Computed values

Within r2SCAN+D3(BJ)-ATM, the (112̄0) facet of Hf₄C₂SbAs (space group #187) (5.1 Å film) is found to have an E_vac − E_F of 3.94 eV.
AgSnSb (space group #216) was studied in HSE06 hybrid DFT, where its theoretical HOMO-LUMO energy gap ΔE_HL equals 0.000 eV.
Pb replacing Sc (site 2 of 3) in Sc₃InAl₂N₆ (space group #6) (1 in 12) was studied in LC-ωPBE, where its theoretical HOMO-LUMO energy gap ΔE_HL equals 5.354 eV, its total magnetization of the cell equals 1 μB and its highest spin moment of any atom equals 0.232 μB.
Within HSE06 hybrid DFT, Ag replacing Mg in Ba₂MgGa₇ (space group #115) (1 in 4) is found to have a density of electronic states g(E) within roughly 0.4 eV on either side of the Fermi level of 0.257 states/eV per atom.
Within r2SCAN meta-GGA, the (10-10) surface of C14 HfFe2 (space group P63/mmc) (4.2 Å film) is found to have a ⟨d_NN⟩ of 2.534 Å, a slab thickness d between the centres of the outermost atoms of 2.904 Å and a separation of the closest pair of atoms of 2.387 Å.
Within DFT (PBEsol), La₃YSc₂O₆ (space group #12) is found to have an average volume per atom of 19.4 Å3/atom.
Within HSE06 hybrid DFT, neutral Ar at an interstitial site in ordered LaTa₀.₅Nb₀.₅O₄ (space group #5) (24-atom cell) is found to have a largest displacement of a host atom of 0.321 Å.
The (101̄0) facet of Y₃ZnGa₃Ge₂ (space group #189) (6.1 Å film) was studied in DFT (PBEsol), where its density of electronic states g(E) within roughly 0.2 eV on either side of the Fermi level equals 0.319 states/eV per atom.
Within r2SCAN meta-GGA, Si replacing Al (site 3 of 3) in Au₈Al₃ (space group #167) (1 in 12) is found to have a density of electronic states g(E) within roughly 0.4 eV on either side of the Fermi level of 0.195 states/eV per atom.
Within DFT (PBEsol), Y₂HfN₃ (space group #139) is found to have a single-crystal elastic constant C33 of 429.2 GPa, a single-crystal elastic constant C44 of 137.5 GPa, a Poisson's ratio (Voigt–Reuss–Hill average) of 0.204, an isotropic aggregate V_P of 6.890 km/s, a shear sound speed (polycrystalline) of 4.200 km/s and a Debye temperature from elastic wave velocities of 584.7 K.
Within r2SCAN+SOC, a neutral vacant Mo site in TaNb₆MoC₄ (space group #156) (48-atom cell) is found to have a density of electronic states g(E) within roughly 0.4 eV on either side of the Fermi level of 0.422 states/eV per atom.
HfZr₂Fe₆Al₃ (space group #71) was studied in MACE-MPA-0 (machine-learned potential), where its Voigt–Reuss–Hill shear modulus equals 86.58 GPa, its modulus of elasticity (Hill average) equals 215.9 GPa, its maximum phonon frequency at Γ (simulation cell) equals 275.4 cm^-1, its energy relative to the composition-weighted average of HfFe₂Al and ZrFe₂Al in their Fm3̄m forms equals 0.352 meV/atom, its Poisson's ratio (Voigt–Reuss–Hill average) equals 0.247 and its isotropic aggregate V_P equals 5.786 km/s.
K₂TlPO₄ (space group #44) was studied in r2SCAN+D4 (remark: doubtful), where its electron effective mass equals 1.12 m0.
Within BEEF-vdW, Fe2Si (space group P-3m1) is found to have a density of electronic states g(E) within roughly 0.4 eV on either side of the Fermi level of 0.623 states/eV per atom, a spin polarization around the Fermi energy of 28.84 % and a highest spin moment of any atom of 2.555 μB.
The (110) facet of Pb₃Sn₂Se₂Te₃ (space group #12) (8.3 Å film) was studied in r2SCAN meta-GGA, where its ionization potential equals 4.77 eV.
A neutral vacant La site in CaLa₂CoO₆ (space group #148) (30-atom cell) was studied in HSE06 hybrid DFT, where its density of electronic states g(E) within roughly 0.4 eV on either side of the Fermi level equals 0.237 states/eV per atom, its spin polarization around the Fermi energy equals -34.60 %, its total magnetization of the cell equals 5.999 μB and its highest spin moment of any atom equals 1.966 μB.
IrGe4 (space group P3121) was studied in HSEsol, where its density of electronic states g(E) within roughly 0.4 eV on either side of the Fermi level equals 0.162 states/eV per atom.
Neutral interstitial O in Sr₂OTe (space group #129) (32-atom cell) was studied in DFT (PBEsol), where its theoretical max. energy gap near E_F equals 1.466 eV and its theoretical HOMO-LUMO energy gap ΔE_HL equals 1.466 eV.
A (100) film of IrCu (about 11 Å thick ({111} on the underlying cubic axes), with Ag for the outermost Cu) was studied in HISS, where its density of electronic states g(E) within roughly 0.2 eV on either side of the Fermi level equals 0.743 states/eV per atom.
As substituting for S (site 2 of 7) in Hf2Nb2S7Te (space group Cm) (1 in 14) was studied in HSE06+D3(BJ) (remark: doubtful: it includes the strain energy of another functional's geometry), where its ΔE_sub equals 1.81 eV.
Within HISS+SOC, the (11-20) surface of Ca2LaBiO6 (space group R-3) (9.0 Å film) is found to have an ionization potential of 6.91 eV.
A neutral Cl-on-Se antisite defect in Rb₂SeCl₆ (space group #225) (36-atom cell) was studied in DFT-LDA, where its theoretical max. energy gap near E_F equals 0.747 eV and its theoretical HOMO-LUMO energy gap ΔE_HL equals 0.093 eV.
Within HSE06 hybrid DFT, PbSnSe2 (space group P-1) is found to have a theoretical HOMO-LUMO energy gap ΔE_HL of 0.179 eV.
A neutral vacant Bi site in Bi₂AsSe (space group #166) (28-atom cell, from the pure elements) was studied in r2SCAN meta-GGA, where its defect formation energy equals -0.66 eV.
Within r2SCAN meta-GGA, a (100) film of Sr₂IrO₃ (about 7 Å thick (on the ordered crystal's own axes), with Co for the outermost Ir) (remark: doubtful) is found to have an E_vac − E_F of 2.77 eV.
In₂GaP₃ (space group #12) was studied in HSE06 hybrid DFT, where its density of electronic states g(E) within roughly 0.4 eV on either side of the Fermi level equals 0.421 states/eV per atom.
Neutral Cu at an interstitial site in ordered In₀.₂₅Ga₀.₂₅Al₀.₅Sb (space group #38) (32-atom cell, from the pure elements) was studied in DFT (PBEsol), where its defect formation energy equals 1.42 eV.
Within HISS, the (110) facet of Ba₂HgAsBi (space group #36) (9.2 Å film) is found to have an ionization potential of 2.85 eV.
Ge substituting for Te in PtTe2 (space group P-3m1) (1 in 18) was studied in optB88-vdW, where its density of electronic states g(E) within roughly 0.4 eV on either side of the Fermi level equals 0.363 states/eV per atom.
Li₂AcBS₄ (space group #121) was studied in DFT (PBEsol), where its Debye temperature from elastic wave velocities equals 359.0 K.
Within DFT (PBEsol), neutral interstitial Sr in SrGa₂O₄ (strontium gallate) (space group #122) (28-atom cell) is found to have a theoretical max. energy gap near E_F of 1.478 eV and a theoretical HOMO-LUMO energy gap ΔE_HL of 1.478 eV. When undoped SrGa2O4 (phase not stated) is measured, the optical gap is 4.7 eV (optical absorption).
Within HSE12, In replacing Sn in Pd₈AuSn₂ (space group #2) (1 in 6) is found to have a density of electronic states g(E) within roughly 0.4 eV on either side of the Fermi level of 0.275 states/eV per atom.